First-principles data

rhodochrosite (MnCO3) (+2% biaxial strain in the (10-10) plane) was studied in DFT-r2SCAN, where its net magnetization equals 0.00 Bohr magnetons per atom.